{"formula": "MgCd₂Zn₃S₆", "sg": "No. 156", "case": "+2% (112̄0) biaxial strain, out-of-plane dimension fixed", "xc": "TM", "theoretical minimum direct band gap [eV]": 1.448}
{"formula": "WPt₂Co", "sg": "No. 63", "case": "under 2 GPa pressure", "xc": "r²SCAN+rVV10", "net spin moment [μ_B/atom]": 0.49}
{"formula": "Li₂CaAsP", "sg": "No. 107", "case": "in the unit cell of Li₂BaAsP", "xc": "WC", "electronic DOS in a window of about ±0.2 eV centered on the Fermi energy [states/eV per atom]": 0.159}
{"formula": "MnNi5", "sg": "Cmmm", "xc": "DFT-PBEsol", "electronic DOS in a window of about ±0.2 eV centered on the Fermi energy [states/eV per atom]": 1.179, "DOS spin polarization near E_F [%]": -20.34, "largest local spin magnetic moment μ_spin [μB]": 3.071, "magneto-crystalline anisotropy energy per atom (positive values indicate an easy axis) [meV/atom]": 0.013, "magnetocrystalline anisotropy energy density (positive for an easy axis) [MJ/m³]": 0.191, "μ_orb of the most magnetic element [μB]": 0.012}
{"formula": "In2Ga3As4Sb", "sg": "R3m", "xc": "PET-OMat-S (machine-learned potential)", "ΔH_f [eV atom⁻¹]": -0.23}
{"formula": "ZrTaSnTe6", "sg": "Cm", "xc": "HSEsol", "electronic DOS in a window of about ±0.2 eV centered on the Fermi energy [states/eV per atom]": 0.202}
{"formula": "ScCoBC", "sg": "No. 26", "xc": "MACE-MPA-0 (machine-learned potential)", "average volume per atom [A^3/atom]": 10.9}
{"formula": "CoPdNi", "sg": "Imm2", "case": "+0.8% biaxial strain in the (001) plane", "xc": "DFT-PBEsol", "electronic DOS in a window of about ±0.2 eV centered on the Fermi energy [states/eV per atom]": 0.948, "⟨v_F⟩ [10⁵ m/s]": 3.132, "DOS spin polarization near E_F [%]": -69.55, "largest local spin magnetic moment μ_spin [μB]": 1.863, "magneto-crystalline anisotropy energy per atom (positive values indicate an easy axis) [meV/atom]": 0.009, "magnetocrystalline anisotropy energy density (positive for an easy axis) [MJ/m³]": 0.118}
{"formula": "PbAs2O6", "sg": "P-31m", "case": "on the lattice of PbV2O6", "xc": "DFT-PBEsol", "conduction-band effective mass [m_e]": 0.37}
{"formula": "ordered Mg₀.₈Hg₀.₂Te", "sg": "No. 166", "case": "under 2 GPa pressure", "xc": "DFT (r2SCAN)", "unit-cell parameter a [Å]": 4.173, "lattice parameter c [Å]": 51.50, "density [g cm⁻³]": 6.000, "average nearest-neighbour interatomic distance [Å]": 2.950, "shortest Hg nearest-neighbour distance [Å]": 3.024, "distance from mercury to the furthest atom in its first coordination sphere [Å]": 3.024}
{"formula": "Ru₄Cu₃Al₃", "sg": "No. 8", "xc": "DFT (r2SCAN)", "average volume per atom [A^3/atom]": 13.1}
{"formula": "PbSn₂Se₃", "sg": "No. 71", "case": "(001)-plane biaxial strain: +2.25%", "xc": "PET-OMat-S (machine-learned potential)", "average volume per atom [A^3/atom]": 29.3}
{"formula": "Ni₂Se₃", "sg": "No. 166", "xc": "r²SCAN+rVV10", "ΔH_f [eV atom⁻¹]": -0.27}
{"formula": "Co₂Ag₂Cu", "sg": "No. 107", "xc": "DFT-PBEsol", "unit-cell parameter a [Å]": 2.721, "lattice parameter c [Å]": 17.79, "density [g cm⁻³]": 10.01, "average nearest-neighbour interatomic distance [Å]": 2.514}
{"formula": "HZn₂PSe₅", "sg": "No. 2", "xc": "HSE06@PBE", "theoretical minimum direct band gap [eV]": 2.736}
{"formula": "Pt₂NiPdS₈", "sg": "No. 2", "xc": "DFT (r2SCAN)", "electronic DOS in a window of about ±0.4 eV centered on the Fermi energy [states/eV per atom]": 0.240}
{"formula": "Mo2FeGaN", "sg": "P4/mmm", "xc": "DFT-PBEsol", "theoretical bandgap energy [eV]": 0.00}
{"formula": "Ti₃Ni₃PtP₄", "sg": "No. 8", "xc": "hybrid DFT (HSE06)", "theoretical bandgap energy [eV]": 1.00}
{"formula": "PbNiC2O6", "sg": "R-3m", "case": "at 7.5 GPa", "xc": "PBEsol+U", "largest local spin magnetic moment μ_spin [μB]": 1.746}
{"formula": "Li₂SnO₃ (lithium stannate)", "sg": "No. 36", "xc": "DFT-PBEsol", "density [g cm⁻³]": 4.186, "average nearest-neighbour interatomic distance [Å]": 1.943, "unit-cell parameter a [Å]": 10.05, "b [Å]": 5.601, "lattice parameter c [Å]": 5.088, "Sn-site bond length averaged over the 4 nearest neighbours [Å]": 1.979, "lab value": "Li2SnO3 (β, C2/c): density 4.98 g/cm³ (single crystal, X-ray density, X-ray diffraction)"}
{"formula": "PtNi", "sg": "No. 59", "case": "[001] axis strained uniaxially by +2%", "xc": "DFT-PBEsol", "average volume per atom [A^3/atom]": 13.0}
{"formula": "YAu₄Hg₂", "sg": "No. 139", "xc": "DFT-PBEsol", "spectral reflectance at 589 nm [%]": 64.53, "index of refraction at 589 nm": 2.379, "extinction coefficient at 589 nm": 3.925, "extinction coefficient at 193 nm": 1.605}
{"formula": "Sb₄Te₃", "sg": "No. 166", "case": "[112̄0] axis strained uniaxially by -4.5%", "xc": "DFT (LDA)", "remark": "doubtful: it relaxed to a cell whose proportions differ from the given one's by over 8%", "strain-induced change in total energy [meV/atom]": 10.94, "axial stress under uniaxial loading (tensile positive) [GPa]": -2.510}
{"formula": "Mg₂SnS₄", "sg": "No. 164", "xc": "MACE-MPA-0 (machine-learned potential)", "ΔH_f [eV atom⁻¹]": -0.96}